Relaxed structures from a DFT study of Al on Si's site at the C core of the basal 90° Shockley partial in SiC (P63mc)

They can include metastable forms and reference structures, such as a clean host or a free molecule. Learned potentials proposed many of the starting structures, and made any amorphous part.

The defect in the dipole's cell (AlC448Si447, charge +1, net moment 2 μB), relaxed in r2SCAN:
896
Lattice="19.5304 -20.1947 -1.4829 17.7455 20.1947 1.5496 0 0 12.3107" pbc="T T T"
C 7.021 -2.965 -0.09
Si 5.325 -2.252 -0.094
C 19.101 -17.969 -0.033
Si 20.903 -17.345 -0.033
C 20.983 -15.45 -0.009
C 15.688 -15.424 -0.014
Si 17.464 -14.8 -0.008
Si 22.777 -14.825 -0.003
C 17.499 -12.907 0.013
C 22.814 -12.919 0.023
Si 15.738 -12.274 0.014
Si 21.042 -12.285 0.021
Si 26.388 -12.309 0.046
C 10.429 -10.416 0.023
C 15.736 -10.396 0.033
C 21.051 -10.389 0.04
Si 13.963 -9.779 0.033
Si 19.272 -9.759 0.041
Si 24.618 -9.747 0.049
C 8.647 -7.954 0.005
Si 10.42 -7.361 0.036
C 31.81 -5.315 0.028
Si 6.939 -4.848 -0.037
Si 28.178 -4.584 0.036
C 33.73 -2.81 -0.006
C 28.167 -2.606 0.001
Si 31.963 -2.154 -0.021
C 26.398 -10.391 0.052
C 13.941 -7.901 0.05
C 19.25 -7.862 0.06
C 24.614 -7.829 0.064
C 29.972 -7.823 0.052
Si 15.696 -7.259 0.059
Si 21.021 -7.231 0.065
Si 26.398 -7.18 0.066
C 10.412 -5.514 0.058
C 15.645 -5.375 0.083
C 20.968 -5.338 0.086
C 26.382 -5.256 0.08
Si 12.138 -4.823 0.08
Si 17.392 -4.727 0.089
Si 22.736 -4.694 0.094
C 12.079 -2.935 0.125
C 17.277 -2.834 0.113
C 22.623 -2.798 0.123
Si 10.311 -2.429 0.142
Si 15.48 -2.219 0.121
Si 20.793 -2.188 0.117
Si 26.231 -2.087 0.13
C 15.252 -0.333 0.149
C 20.582 -0.304 0.136
Si 18.77 0.324 0.126
Si 13.421 0.282 0.19
Si 24.047 0.376 0.19
C 25.861 -0.221 0.3
C 9.822 -0.59 0.446
C 8.369 -0.607 1.181
C 29.598 -0.197 1.304
C 2.915 -0.319 1.425
Si 4.747 0.29 1.366
Si 31.41 0.395 1.43
C 4.94 2.186 1.433
Si 6.784 2.794 1.428
Si 18.246 -17.331 1.508
C 23.656 -15.468 1.533
C 18.327 -15.441 1.528
Si 14.835 -14.774 1.529
Si 20.111 -14.811 1.533
C 14.857 -12.894 1.55
Si 7.766 -7.352 1.537
C 7.779 -5.496 1.521
C 4.433 -2.885 1.455
C 30.993 -2.757 1.531
Si 7.892 -2.423 1.462
Si 2.71 -2.214 1.456
Si 34.666 -2.186 1.527
Si 29.202 -2.063 1.502
C 34.87 -0.291 1.492
Si 36.681 0.335 1.503
C 31.584 2.277 1.5
Si 33.363 2.886 1.513
Si 28.168 3.025 1.527
C 6.816 4.7 1.502
C 28.18 4.869 1.541
Si 29.95 5.454 1.539
Si 10.43 10.44 1.544
C 15.799 12.311 1.53
C 21.1 12.284 1.534
Si 17.584 12.932 1.528
Si 22.872 12.888 1.535
Si 12.241 12.974 1.528
C 17.643 14.825 1.507
C 22.911 14.765 1.512
Si 14.098 15.484 1.504
Si 19.435 15.451 1.502
C 19.552 17.349 1.472
Si 17.809 17.995 1.472
C 20.151 -12.912 1.556
C 25.486 -12.936 1.579
Si 13.092 -12.27 1.551
Si 18.384 -12.282 1.556
Si 23.711 -12.292 1.568
C 13.088 -10.406 1.567
C 18.388 -10.393 1.575
C 23.724 -10.386 1.584
Si 11.313 -9.807 1.565
Si 16.614 -9.764 1.576
Si 21.941 -9.754 1.583
Si 27.291 -9.746 1.594
C 11.302 -7.947 1.576
C 16.588 -7.875 1.595
C 21.927 -7.849 1.601
C 27.295 -7.817 1.601
Si 13.054 -7.299 1.591
Si 18.352 -7.242 1.601
Si 23.705 -7.211 1.606
Si 29.079 -7.174 1.589
C 13.018 -5.425 1.616
C 18.295 -5.354 1.623
C 23.665 -5.309 1.626
C 29.091 -5.237 1.577
Si 9.546 -4.931 1.602
Si 14.751 -4.753 1.626
Si 20.053 -4.714 1.63
Si 30.922 -4.663 1.564
Si 25.444 -4.65 1.63
C 10.502 2.094 1.642
C 15.938 2.202 1.647
C 21.252 2.229 1.644
C 26.435 2.388 1.637
Si 12.3 2.774 1.643
Si 17.7 2.838 1.638
Si 22.986 2.881 1.643
C 12.237 4.676 1.602
C 17.615 4.726 1.61
C 22.922 4.761 1.609
Si 8.626 5.3 1.56
Si 14.02 5.333 1.602
Si 19.378 5.366 1.606
Si 24.663 5.433 1.595
C 8.636 7.23 1.555
C 13.992 7.241 1.578
C 19.339 7.257 1.583
C 24.644 7.3 1.577
C 29.954 7.32 1.559
Si 12.205 7.869 1.569
Si 17.558 7.88 1.578
Si 22.868 7.895 1.579
Si 28.18 7.923 1.562
C 12.207 9.782 1.551
C 17.55 9.771 1.557
C 22.856 9.765 1.562
Si 15.776 10.408 1.551
Si 21.088 10.397 1.556
Si 26.397 10.38 1.565
C 9.568 -3.104 1.666
C 14.648 -2.859 1.656
C 19.935 -2.82 1.653
C 25.354 -2.746 1.666
Si 12.862 -2.266 1.674
Si 18.125 -2.201 1.653
Si 23.488 -2.161 1.666
C 12.551 -0.382 1.746
C 17.921 -0.316 1.666
C 23.231 -0.28 1.717
Si 16.103 0.31 1.677
Si 21.42 0.34 1.678
Si 10.674 0.203 1.893
Si 26.613 0.549 1.873
Si 7.456 0.23 2.746
Si 28.843 0.556 2.816
C 5.609 -0.361 2.884
C 19.1 -17.969 3.046
Si 20.902 -17.344 3.045
Si 6.931 -4.862 3.048
C 7.006 -2.991 3
Si 5.329 -2.258 2.978
C 32.223 -0.264 2.982
Si 2.064 0.322 2.965
Si 34.033 0.352 3.026
C 7.678 2.115 2.965
C 2.238 2.214 2.985
C 29.009 2.395 3.044
Si 4.057 2.828 2.976
Si 30.77 2.95 3.047
Si 5.928 5.344 3.036
C 14.974 14.843 3.046
C 20.287 14.805 3.046
Si 22.068 15.419 3.044
Si 16.777 15.465 3.041
C 16.89 17.364 3.016
C 15.688 -15.424 3.064
C 20.982 -15.45 3.069
Si 17.464 -14.8 3.07
Si 22.776 -14.826 3.075
C 17.499 -12.907 3.091
C 22.813 -12.919 3.101
Si 15.737 -12.274 3.092
Si 21.041 -12.286 3.099
Si 26.388 -12.311 3.124
C 10.429 -10.416 3.101
C 15.736 -10.396 3.11
C 21.051 -10.39 3.118
C 26.399 -10.393 3.13
Si 13.963 -9.779 3.11
Si 19.272 -9.759 3.118
Si 24.618 -9.747 3.127
C 8.648 -7.953 3.083
C 13.941 -7.901 3.128
C 19.25 -7.863 3.137
C 24.615 -7.829 3.142
C 29.972 -7.824 3.129
Si 10.421 -7.361 3.116
Si 15.696 -7.259 3.137
Si 21.021 -7.231 3.143
Si 26.398 -7.18 3.144
C 10.415 -5.514 3.14
C 31.81 -5.315 3.105
Si 28.178 -4.584 3.114
C 33.73 -2.81 3.072
C 28.167 -2.607 3.079
Si 31.963 -2.154 3.057
C 34.202 2.24 3.05
Si 9.539 2.699 3.138
C 9.526 4.632 3.117
C 14.935 4.71 3.147
C 20.277 4.737 3.15
C 25.547 4.831 3.135
C 30.812 4.818 3.073
Si 11.319 5.3 3.131
Si 16.709 5.354 3.143
Si 22.029 5.383 3.144
Si 27.301 5.47 3.091
C 11.31 7.224 3.109
C 16.671 7.252 3.12
C 21.996 7.267 3.121
C 27.295 7.326 3.1
Si 9.53 7.869 3.095
Si 14.884 7.873 3.114
Si 20.219 7.884 3.118
Si 25.52 7.914 3.112
C 9.537 9.792 3.083
C 14.882 9.774 3.093
C 20.207 9.767 3.098
C 25.511 9.772 3.105
Si 13.105 10.418 3.087
Si 18.437 10.404 3.092
Si 23.737 10.386 3.098
C 13.126 12.331 3.07
C 18.456 12.299 3.07
C 23.739 12.257 3.08
Si 14.919 12.945 3.066
Si 20.233 12.917 3.069
C 15.644 -5.375 3.16
C 20.968 -5.338 3.164
C 26.382 -5.256 3.158
Si 12.14 -4.822 3.161
Si 17.391 -4.727 3.166
Si 22.736 -4.695 3.171
C 12.087 -2.937 3.207
C 17.276 -2.834 3.189
C 22.623 -2.799 3.201
Si 10.325 -2.41 3.232
Si 15.478 -2.22 3.197
Si 20.793 -2.188 3.194
Si 26.231 -2.087 3.208
C 15.246 -0.335 3.221
C 20.582 -0.304 3.213
Si 18.77 0.324 3.203
C 13.242 2.17 3.193
C 18.607 2.215 3.18
C 23.87 2.261 3.189
Si 15.017 2.818 3.18
Si 20.356 2.853 3.178
Si 25.57 2.974 3.174
Si 13.413 0.279 3.267
Si 24.048 0.376 3.268
C 25.861 -0.221 3.378
C 9.896 -0.573 3.527
C 8.315 -0.561 4.147
C 29.6 -0.197 4.382
Si 4.751 0.295 4.45
C 4.434 -2.877 4.529
Si 7.891 -2.394 4.519
Si 2.71 -2.214 4.531
C 2.924 -0.318 4.494
Si 31.41 0.394 4.509
C 4.934 2.186 4.51
Si 6.772 2.775 4.516
C 17.996 19.892 4.527
Si 18.246 -17.331 4.587
C 23.656 -15.47 4.611
C 18.327 -15.44 4.606
Si 14.835 -14.774 4.607
Si 20.111 -14.811 4.611
C 14.857 -12.894 4.627
C 20.15 -12.912 4.634
Si 13.093 -12.27 4.629
Si 18.384 -12.282 4.634
Si 23.712 -12.294 4.646
C 13.088 -10.406 4.645
Si 11.314 -9.807 4.643
Si 7.767 -7.353 4.616
C 7.78 -5.498 4.599
Si 30.922 -4.663 4.641
C 30.993 -2.757 4.609
Si 34.666 -2.186 4.605
Si 29.203 -2.063 4.58
C 34.869 -0.291 4.57
Si 36.679 0.335 4.582
C 31.584 2.277 4.578
Si 33.363 2.886 4.591
Si 28.168 3.026 4.605
C 6.818 4.683 4.572
C 28.18 4.869 4.619
Si 8.625 5.29 4.638
Si 29.95 5.454 4.617
C 8.635 7.223 4.632
C 29.954 7.32 4.637
Si 12.204 7.865 4.647
Si 28.18 7.923 4.64
C 12.206 9.78 4.628
C 17.55 9.771 4.635
C 22.856 9.765 4.64
Si 10.43 10.439 4.621
Si 15.776 10.408 4.628
Si 21.088 10.396 4.634
Si 26.397 10.38 4.643
C 15.799 12.311 4.608
C 21.098 12.281 4.612
Si 17.584 12.931 4.605
Si 22.87 12.884 4.614
Si 12.241 12.974 4.606
C 17.642 14.825 4.584
C 22.906 14.758 4.591
Si 14.098 15.484 4.581
Si 19.433 15.451 4.58
C 19.549 17.348 4.551
Si 17.807 17.995 4.55
C 25.487 -12.942 4.655
C 18.388 -10.393 4.653
C 23.724 -10.387 4.661
Si 16.614 -9.764 4.653
Si 21.942 -9.754 4.661
Si 27.291 -9.746 4.672
C 11.303 -7.948 4.654
C 16.588 -7.875 4.672
C 21.927 -7.849 4.679
C 27.295 -7.817 4.679
Si 13.054 -7.299 4.669
Si 18.352 -7.243 4.679
Si 23.706 -7.211 4.684
Si 29.079 -7.174 4.667
C 13.021 -5.426 4.695
C 18.295 -5.354 4.701
C 23.665 -5.309 4.704
C 29.091 -5.237 4.654
Si 9.542 -4.92 4.678
Si 14.753 -4.753 4.704
Si 20.053 -4.714 4.707
Si 25.444 -4.65 4.707
C 9.559 -3.088 4.74
C 14.653 -2.86 4.736
C 19.935 -2.82 4.73
C 25.354 -2.746 4.744
Si 18.125 -2.202 4.729
Si 23.488 -2.161 4.744
C 17.92 -0.316 4.742
C 10.509 2.086 4.722
C 15.938 2.202 4.723
C 21.252 2.229 4.722
C 26.434 2.388 4.715
Si 12.302 2.771 4.722
Si 17.7 2.838 4.715
Si 22.986 2.88 4.721
C 12.237 4.674 4.68
C 17.615 4.726 4.687
C 22.922 4.761 4.687
Si 14.02 5.332 4.679
Si 19.378 5.366 4.684
Si 24.663 5.433 4.673
C 13.992 7.24 4.655
C 19.339 7.257 4.66
C 24.644 7.3 4.655
Si 17.558 7.88 4.656
Si 22.868 7.895 4.656
Si 12.87 -2.262 4.755
C 12.577 -0.379 4.836
C 23.23 -0.28 4.794
Si 16.102 0.309 4.753
Si 21.42 0.34 4.756
Si 10.707 0.187 4.966
Si 26.614 0.548 4.953
Si 7.482 0.213 5.815
Si 28.842 0.555 5.893
C 5.615 -0.359 5.957
Si 2.071 0.322 6.042
C 7.682 2.109 6.041
C 19.101 -17.969 6.123
Si 20.903 -17.344 6.124
C 20.983 -15.451 6.147
C 15.688 -15.424 6.142
Si 17.464 -14.799 6.148
Si 6.934 -4.853 6.123
C 7.011 -2.979 6.069
C 33.73 -2.81 6.15
Si 5.332 -2.255 6.054
Si 31.963 -2.154 6.135
C 32.223 -0.264 6.06
Si 34.033 0.352 6.104
C 2.239 2.213 6.063
C 34.202 2.24 6.128
C 29.009 2.395 6.122
Si 4.055 2.828 6.059
Si 30.77 2.95 6.124
Si 5.929 5.336 6.113
C 13.126 12.33 6.147
C 18.456 12.299 6.148
Si 14.919 12.944 6.143
Si 20.233 12.918 6.147
C 14.973 14.842 6.124
C 20.287 14.807 6.124
Si 22.069 15.42 6.12
Si 16.777 15.465 6.119
C 16.89 17.364 6.095
Si 22.777 -14.827 6.154
C 17.499 -12.907 6.169
C 22.814 -12.92 6.179
Si 15.738 -12.274 6.17
Si 21.042 -12.286 6.177
Si 26.388 -12.311 6.2
C 10.429 -10.417 6.179
C 15.736 -10.396 6.188
C 21.051 -10.39 6.195
C 26.399 -10.393 6.207
Si 13.964 -9.779 6.188
Si 19.272 -9.759 6.196
Si 24.618 -9.747 6.204
C 8.649 -7.954 6.16
C 13.942 -7.902 6.205
C 19.25 -7.863 6.215
C 24.615 -7.829 6.22
C 29.972 -7.824 6.207
Si 10.421 -7.358 6.192
Si 15.697 -7.259 6.214
Si 21.021 -7.231 6.221
Si 26.398 -7.18 6.221
C 10.413 -5.509 6.215
C 15.646 -5.376 6.238
C 20.968 -5.338 6.241
C 26.382 -5.256 6.235
C 31.81 -5.315 6.183
Si 12.14 -4.821 6.237
Si 17.393 -4.728 6.244
Si 22.736 -4.695 6.249
Si 28.178 -4.584 6.191
C 28.167 -2.606 6.156
Si 9.543 2.693 6.215
C 9.527 4.628 6.195
C 14.936 4.71 6.224
C 20.276 4.737 6.227
C 25.547 4.831 6.213
C 30.812 4.818 6.151
Si 11.319 5.297 6.209
Si 16.709 5.354 6.221
Si 22.029 5.383 6.222
Si 27.301 5.47 6.169
C 11.31 7.222 6.187
C 16.671 7.252 6.197
C 21.996 7.267 6.199
C 27.295 7.326 6.177
Si 9.53 7.867 6.172
Si 14.884 7.873 6.191
Si 20.219 7.884 6.196
Si 25.52 7.914 6.19
C 9.537 9.791 6.16
C 14.882 9.773 6.171
C 20.207 9.767 6.176
C 25.511 9.772 6.183
Si 13.105 10.417 6.164
Si 18.437 10.404 6.17
Si 23.737 10.385 6.176
C 23.739 12.257 6.158
C 12.087 -2.937 6.283
C 17.28 -2.835 6.267
C 22.623 -2.798 6.278
Si 10.323 -2.409 6.306
Si 15.484 -2.219 6.276
Si 20.793 -2.188 6.272
Si 26.23 -2.086 6.286
C 15.258 -0.334 6.302
C 20.581 -0.304 6.29
Si 13.431 0.278 6.346
Si 18.769 0.324 6.28
Si 24.047 0.376 6.346
C 13.246 2.17 6.272
C 18.606 2.215 6.258
C 23.87 2.261 6.266
Si 15.019 2.819 6.258
Si 20.356 2.853 6.255
Si 25.57 2.974 6.252
C 25.859 -0.221 6.456
C 9.902 -0.574 6.594
C 8.317 -0.557 7.226
C 29.601 -0.197 7.46
Si 4.762 0.293 7.531
C 4.435 -2.876 7.605
Si 7.891 -2.388 7.595
Si 2.712 -2.214 7.609
C 2.931 -0.318 7.572
C 34.871 -0.291 7.647
Si 31.41 0.394 7.586
C 4.938 2.184 7.589
Si 6.777 2.772 7.596
C 6.819 4.681 7.648
C 19.551 17.35 7.628
Si 17.808 17.995 7.628
C 18.001 19.892 7.603
Si 18.246 -17.331 7.664
C 23.657 -15.47 7.689
C 18.327 -15.441 7.684
Si 14.835 -14.774 7.684
Si 20.112 -14.811 7.689
C 14.857 -12.893 7.705
C 20.151 -12.912 7.711
C 25.486 -12.937 7.73
Si 13.092 -12.27 7.706
Si 18.384 -12.282 7.712
Si 23.711 -12.292 7.722
C 13.088 -10.406 7.723
C 18.388 -10.393 7.73
C 23.724 -10.386 7.739
Si 11.313 -9.807 7.72
Si 16.614 -9.764 7.731
Si 21.941 -9.754 7.739
Si 27.291 -9.746 7.749
C 11.303 -7.947 7.73
Si 7.766 -7.352 7.692
Si 13.055 -7.3 7.745
Si 29.079 -7.174 7.744
C 7.78 -5.497 7.675
C 29.091 -5.236 7.732
Si 30.922 -4.663 7.719
C 30.993 -2.758 7.686
Si 34.666 -2.186 7.682
Si 29.203 -2.063 7.657
Si 36.682 0.335 7.659
C 31.584 2.277 7.656
Si 33.362 2.886 7.669
Si 28.168 3.026 7.682
C 28.18 4.869 7.697
Si 8.626 5.29 7.716
Si 29.95 5.454 7.695
C 8.636 7.223 7.71
C 13.992 7.24 7.733
C 19.339 7.257 7.738
C 24.644 7.3 7.732
C 29.954 7.32 7.714
Si 12.204 7.865 7.724
Si 17.558 7.88 7.733
Si 22.868 7.895 7.734
Si 28.18 7.923 7.718
C 12.207 9.78 7.705
C 17.55 9.771 7.712
C 22.856 9.765 7.718
Si 10.43 10.439 7.698
Si 15.776 10.408 7.706
Si 21.088 10.397 7.711
Si 26.397 10.38 7.721
C 15.799 12.311 7.686
C 21.099 12.283 7.69
Si 17.584 12.932 7.683
Si 22.871 12.886 7.691
Si 12.241 12.974 7.683
C 17.642 14.825 7.662
C 22.908 14.763 7.667
Si 14.098 15.484 7.659
Si 19.434 15.452 7.658
C 16.588 -7.875 7.75
C 21.927 -7.849 7.757
C 27.295 -7.817 7.756
Si 18.352 -7.243 7.757
Si 23.705 -7.211 7.762
C 13.022 -5.428 7.771
C 18.295 -5.354 7.779
C 23.665 -5.309 7.781
Si 9.542 -4.919 7.754
Si 14.754 -4.754 7.781
Si 20.053 -4.714 7.785
Si 25.444 -4.65 7.785
C 9.559 -3.088 7.816
C 14.657 -2.861 7.812
C 19.936 -2.82 7.808
C 25.354 -2.746 7.822
Si 12.874 -2.264 7.83
Si 18.126 -2.202 7.808
Si 23.488 -2.161 7.822
C 17.923 -0.316 7.822
Si 16.107 0.309 7.833
Si 21.419 0.34 7.833
C 10.511 2.082 7.801
C 15.939 2.202 7.802
C 21.251 2.229 7.799
C 26.434 2.388 7.793
Si 12.303 2.77 7.799
Si 17.7 2.838 7.793
Si 22.986 2.88 7.799
C 12.237 4.673 7.758
C 17.615 4.726 7.765
C 22.922 4.761 7.765
Si 14.02 5.332 7.757
Si 19.378 5.366 7.761
Si 24.663 5.433 7.751
C 12.586 -0.381 7.91
C 23.229 -0.28 7.872
Si 10.721 0.178 8.034
Si 26.614 0.548 8.03
Si 7.507 0.208 8.888
C 5.628 -0.362 9.041
Si 28.841 0.555 8.969
C 7.007 -2.988 9.142
Si 5.334 -2.256 9.133
C 32.223 -0.264 9.137
Si 2.074 0.322 9.119
C 7.686 2.112 9.122
C 2.242 2.213 9.141
Si 4.062 2.825 9.14
C 19.101 -17.969 9.2
Si 20.904 -17.345 9.201
C 20.983 -15.451 9.224
C 15.688 -15.424 9.22
Si 17.464 -14.8 9.226
Si 22.778 -14.826 9.231
C 17.499 -12.907 9.247
Si 15.738 -12.274 9.247
C 8.648 -7.953 9.238
Si 6.932 -4.856 9.198
C 33.73 -2.81 9.227
C 28.167 -2.606 9.234
Si 31.963 -2.154 9.212
Si 34.033 0.353 9.181
C 34.202 2.24 9.206
C 29.009 2.395 9.199
Si 30.77 2.95 9.202
C 30.812 4.818 9.228
Si 5.929 5.341 9.188
Si 27.301 5.47 9.246
Si 9.531 7.869 9.249
C 9.537 9.792 9.237
C 14.882 9.774 9.248
Si 13.105 10.418 9.241
Si 18.437 10.404 9.247
C 13.126 12.331 9.225
C 18.457 12.3 9.226
C 23.739 12.257 9.234
Si 14.92 12.945 9.221
Si 20.234 12.918 9.224
C 14.974 14.843 9.201
C 20.288 14.807 9.201
Si 22.069 15.421 9.198
Si 16.778 15.465 9.197
C 16.891 17.364 9.172
C 22.814 -12.919 9.256
Si 21.042 -12.286 9.254
Si 26.388 -12.31 9.278
C 10.429 -10.417 9.256
C 15.736 -10.396 9.266
C 21.051 -10.39 9.273
C 26.398 -10.392 9.284
Si 13.964 -9.779 9.265
Si 19.272 -9.759 9.274
Si 24.618 -9.747 9.282
C 13.942 -7.901 9.283
C 19.25 -7.863 9.293
C 24.614 -7.829 9.297
C 29.972 -7.823 9.284
Si 10.421 -7.359 9.268
Si 15.697 -7.259 9.292
Si 21.021 -7.231 9.298
Si 26.398 -7.18 9.299
C 10.415 -5.511 9.29
C 15.645 -5.375 9.316
C 20.968 -5.338 9.32
C 26.382 -5.256 9.313
C 31.81 -5.315 9.261
Si 12.143 -4.825 9.313
Si 17.392 -4.728 9.322
Si 22.736 -4.694 9.327
Si 28.177 -4.584 9.269
C 17.279 -2.835 9.346
C 18.607 2.215 9.336
C 23.87 2.261 9.344
Si 9.541 2.695 9.29
Si 15.019 2.819 9.336
Si 20.356 2.853 9.333
Si 25.57 2.974 9.329
C 9.528 4.63 9.273
C 14.936 4.71 9.302
C 20.276 4.737 9.305
C 25.547 4.831 9.29
Si 11.32 5.299 9.287
Si 16.709 5.354 9.298
Si 22.029 5.383 9.299
C 11.311 7.223 9.265
C 16.672 7.252 9.275
C 21.996 7.267 9.276
C 27.295 7.326 9.255
Si 14.885 7.873 9.269
Si 20.219 7.884 9.273
Si 25.52 7.914 9.267
C 20.207 9.767 9.253
C 25.511 9.772 9.261
Si 23.737 10.386 9.254
C 12.096 -2.945 9.358
C 22.623 -2.798 9.356
Si 10.338 -2.42 9.377
Si 15.482 -2.22 9.354
Si 20.793 -2.188 9.35
Si 26.23 -2.086 9.363
C 15.256 -0.334 9.382
C 20.582 -0.304 9.369
Si 13.428 0.28 9.424
Si 18.77 0.324 9.359
Si 24.047 0.375 9.423
C 13.245 2.171 9.351
C 25.858 -0.221 9.533
C 9.926 -0.595 9.659
C 8.384 -0.589 10.241
C 29.6 -0.197 10.537
Si 7.902 -2.376 10.65
C 2.928 -0.32 10.648
Si 4.771 0.287 10.618
Si 18.246 -17.331 10.741
C 4.437 -2.883 10.683
Si 2.714 -2.215 10.687
Si 29.203 -2.063 10.735
C 34.871 -0.291 10.725
Si 36.682 0.335 10.736
Si 31.41 0.394 10.663
C 4.948 2.183 10.672
C 31.584 2.277 10.733
Si 6.792 2.789 10.685
Si 33.362 2.886 10.746
C 6.818 4.698 10.721
C 17.643 14.825 10.74
C 22.907 14.759 10.744
Si 14.098 15.484 10.737
Si 19.435 15.452 10.735
C 19.552 17.349 10.705
Si 17.809 17.995 10.706
C 18.002 19.892 10.679
C 23.658 -15.468 10.766
C 18.327 -15.441 10.761
Si 14.835 -14.774 10.762
Si 20.112 -14.811 10.766
C 14.857 -12.894 10.783
C 20.151 -12.912 10.789
C 25.487 -12.936 10.81
Si 13.092 -12.27 10.784
Si 18.384 -12.282 10.789
Si 23.712 -12.292 10.8
C 13.088 -10.406 10.8
C 18.388 -10.393 10.808
C 23.724 -10.386 10.817
Si 11.313 -9.807 10.798
Si 16.614 -9.764 10.809
Si 21.941 -9.754 10.816
Si 27.291 -9.746 10.827
C 11.303 -7.948 10.808
C 16.588 -7.875 10.828
C 21.927 -7.849 10.834
C 27.295 -7.817 10.834
Si 7.766 -7.352 10.77
Si 13.054 -7.3 10.824
Si 18.352 -7.243 10.835
Si 23.705 -7.21 10.839
Si 29.079 -7.173 10.822
C 7.779 -5.497 10.752
C 29.091 -5.236 10.809
Si 9.542 -4.924 10.829
Si 30.922 -4.663 10.796
C 30.993 -2.757 10.764
Si 34.667 -2.186 10.76
Si 28.168 3.026 10.759
C 12.238 4.676 10.835
C 17.615 4.726 10.843
C 22.922 4.761 10.842
C 28.18 4.869 10.774
Si 8.628 5.299 10.793
Si 14.021 5.333 10.834
Si 19.378 5.366 10.839
Si 24.663 5.433 10.828
Si 29.95 5.455 10.772
C 8.637 7.229 10.787
C 13.993 7.241 10.81
C 19.34 7.258 10.816
C 24.644 7.3 10.81
C 29.954 7.32 10.792
Si 12.205 7.869 10.801
Si 17.558 7.88 10.811
Si 22.868 7.895 10.812
Si 28.18 7.923 10.795
C 12.207 9.782 10.782
C 17.55 9.771 10.79
C 22.856 9.765 10.795
Si 10.43 10.44 10.776
Si 15.776 10.408 10.784
Si 21.088 10.396 10.789
Si 26.397 10.38 10.798
C 15.799 12.311 10.763
C 21.099 12.282 10.767
Si 17.584 12.932 10.761
Si 22.87 12.885 10.768
Si 12.241 12.974 10.761
C 13.021 -5.428 10.85
C 18.295 -5.354 10.857
C 23.665 -5.309 10.859
Si 14.752 -4.753 10.86
Si 20.053 -4.714 10.863
Si 25.444 -4.65 10.863
C 9.561 -3.097 10.885
C 14.652 -2.86 10.891
C 19.935 -2.82 10.886
C 25.354 -2.746 10.9
Si 12.868 -2.263 10.908
Si 18.125 -2.202 10.886
Si 23.488 -2.161 10.899
C 17.922 -0.316 10.9
C 23.23 -0.28 10.95
Si 16.105 0.31 10.912
Si 21.42 0.34 10.912
C 10.505 2.091 10.881
C 15.938 2.202 10.88
C 21.252 2.229 10.877
C 26.434 2.388 10.87
Si 12.302 2.773 10.877
Si 17.7 2.838 10.871
Si 22.986 2.881 10.876
C 12.574 -0.377 10.992
Si 10.702 0.197 11.099
Si 26.613 0.548 11.106
Al 7.527 0.256 11.906
Si 28.842 0.555 12.047
C 5.568 -0.392 12.145
C 32.223 -0.264 12.215
Si 2.073 0.32 12.197
C 2.241 2.213 12.218
C 7.709 2.208 12.216
Si 4.06 2.827 12.214
C 16.891 17.364 12.249
Si 34.033 0.353 12.259
C 34.202 2.24 12.283
C 29.008 2.395 12.277
Si 30.77 2.95 12.279
C 30.812 4.818 12.306
Si 5.931 5.342 12.268
Si 27.301 5.47 12.324
C 11.315 7.231 12.342
C 27.295 7.326 12.333
Si 9.532 7.871 12.327
Si 14.884 7.874 12.347
Si 25.52 7.914 12.345
C 9.537 9.794 12.316
C 14.882 9.774 12.326
C 20.207 9.767 12.331
C 25.511 9.772 12.338
Si 13.105 10.418 12.32
Si 18.437 10.404 12.325
Si 23.737 10.386 12.331
C 13.126 12.331 12.303
C 18.457 12.299 12.304
C 23.739 12.257 12.312
Si 14.92 12.945 12.299
Si 20.234 12.918 12.302
C 14.974 14.843 12.279
C 20.288 14.806 12.279
Si 22.07 15.42 12.274
Si 16.778 15.465 12.275
C 13.243 2.172 12.429
C 18.607 2.215 12.414
C 23.87 2.261 12.422
Si 9.533 2.729 12.367
Si 15.018 2.82 12.414
Si 20.356 2.853 12.411
Si 25.57 2.974 12.407
C 9.541 4.655 12.35
C 14.935 4.711 12.38
C 20.277 4.737 12.383
C 25.547 4.831 12.368
Si 11.324 5.31 12.364
Si 16.709 5.354 12.376
Si 22.029 5.384 12.377
C 16.671 7.252 12.353
C 21.996 7.267 12.354
Si 20.219 7.884 12.351
C 18 19.891 13.757
